crystal	symmetry	case	theory	remark	result
4H-SiC	P63mc	interstitial Li, 4H polytype, charge +1	DFT-r2SCAN	-	d_Li–C (4 nearest C) 1.89 Å; k_stretch(Li–C) for the 4 nearest C atoms 5.1 eV/Å²; d_Li–Si (6 nearest Si) 2.26 Å; k_stretch(Li–Si) for the 6 nearest Si atoms 4.9 eV/Å²
cubic diamond (C)	-	point defect Li_C, +1 charge state with 2 unpaired electrons, Li displaced from the lattice site on relaxation	DFT-PBEsol	from a small supercell, whose images affect the defect strongly	interatomic distance from Li to each of its 3 nearest C among the neighbours of Li and of its original site 1.72 Å; interatomic distance between Li and the 4th nearest of the carbon atoms neighboring it or its starting position 2.19 Å